{"compound": "orthorhombic HfZr2N", "space_group": "Cmc21", "method": "PBEsol", "bulk modulus [GPa]": 142}
{"compound": "tetragonal MgY2CoC", "space_group": "P4/mmm", "method": "PET-OMat-S (machine-learned potential)", "bulk modulus [GPa]": 90}
{"compound": "cubic Cr12Co3Ru", "space_group": "Fm-3", "method": "SevenNet-0 (machine-learned potential)", "bulk modulus [GPa]": 238}
{"compound": "orthorhombic Cu2SiTe3", "space_group": "Fdd2", "method": "PBEsol", "bulk modulus [GPa]": 60}
{"compound": "Pd2Au3In8", "space_group": "Cmmm", "method": "PET-OMat-S (machine-learned potential)", "bulk modulus [GPa]": 68}
{"compound": "Fe5Pt3PdNi", "space_group": "P4mm", "method": "EAM (force field)", "bulk modulus [GPa]": 184}
{"compound": "orthorhombic CuGa2AsSe2", "space_group": "Cmc21", "method": "MACE-MPA-0 (machine-learned potential)", "bulk modulus [GPa]": 51}
{"compound": "hexagonal Ca3Ag3As2Sb", "space_group": "P-62m", "method": "PBEsol", "bulk modulus [GPa]": 67}
{"compound": "monoclinic HfZr2O", "space_group": "C2/c", "method": "MACE-MPA-0 (machine-learned potential)", "bulk modulus [GPa]": 147}
{"compound": "orthorhombic TiNi5", "space_group": "Cmmm", "method": "SevenNet-0 (machine-learned potential)", "bulk modulus [GPa]": 208}
{"compound": "monoclinic Sc6Mn3Al2GaC3", "space_group": "C2/m", "method": "PET-OMat-S (machine-learned potential)", "bulk modulus [GPa]": 128}
{"compound": "trigonal RbKGeF6", "space_group": "P3m1", "method": "SevenNet-0 (machine-learned potential)", "bulk modulus [GPa]": 18}
{"compound": "monoclinic La3Mo2WN6", "space_group": "C2/m", "method": "HSE06", "bulk modulus [GPa]": 198}
{"compound": "trigonal Ba6As4BiSb", "space_group": "P31m", "method": "PET-OMAD-S (machine-learned potential)", "bulk modulus [GPa]": 31}
{"compound": "tetragonal Ni6CuAgAl4", "space_group": "I4/mmm", "method": "PBEsol", "bulk modulus [GPa]": 173}
{"compound": "Hf2RhAu3", "space_group": "P4mm", "method": "PET-OMat-S (machine-learned potential)", "bulk modulus [GPa]": 163}
{"compound": "triclinic Y8TeSeS8", "space_group": "P-1", "method": "MACE-MPA-0 (machine-learned potential)", "bulk modulus [GPa]": 56}
{"compound": "tetragonal LiAgAlGaS4", "space_group": "I-4", "method": "PET-OMAD-S+D3(BJ) (machine-learned potential)", "bulk modulus [GPa]": 61}
{"compound": "La2PdO2", "space_group": "I4/mmm", "method": "MACE-MPA-0 (machine-learned potential)", "bulk modulus [GPa]": 74}
{"compound": "tetragonal Ru5Ni2Al7", "space_group": "P4/mmm", "method": "PET-OMat-S (machine-learned potential)", "bulk modulus [GPa]": 181}
{"compound": "CsSnSb", "space_group": "P63mc", "method": "PBEsol", "bulk modulus [GPa]": 23}
{"compound": "trigonal Ca2MgAg3", "space_group": "P-3m1", "method": "PBEsol", "bulk modulus [GPa]": 49}
{"compound": "TaNb2", "space_group": "Cmmm", "method": "PET-MAD-S 1.6 (machine-learned potential)", "bulk modulus [GPa]": 116}
{"compound": "orthorhombic Ti6Ir5", "space_group": "Cmmm", "method": "PBEsol", "bulk modulus [GPa]": 215}
{"compound": "MgTaRh2", "space_group": "P4/mmm", "method": "PBEsol", "bulk modulus [GPa]": 136}
{"compound": "hexagonal Zr6RuSi2", "space_group": "P-62m", "method": "r2SCAN", "bulk modulus [GPa]": 127}
{"compound": "TaTiMoAl8Ni", "space_group": "P3m1", "method": "EAM (force field)", "remark": "doubtful: it relaxed to a cell whose proportions differ from the given one's by over 8%", "bulk modulus [GPa]": 98}
{"compound": "cubic TiCoNiGa", "space_group": "F-43m", "method": "MACE-MPA-0 (machine-learned potential)", "bulk modulus [GPa]": 178}
{"compound": "monoclinic ZrVS4", "space_group": "Pc", "method": "SevenNet-l3i5 (machine-learned potential)", "remark": "doubtful: it relaxed to a cell whose proportions differ from the given one's by over 8%", "bulk modulus [GPa]": 66}
{"compound": "monoclinic Hf4TaMo3Ge4", "space_group": "Pm", "method": "MACE-MPA-0 (machine-learned potential)", "bulk modulus [GPa]": 186}
{"compound": "orthorhombic Co2PtNi4", "space_group": "Imm2", "method": "PBEsol", "bulk modulus [GPa]": 238}
{"compound": "Co4Pt3Ni", "space_group": "Immm", "method": "EAM (force field)", "bulk modulus [GPa]": 209}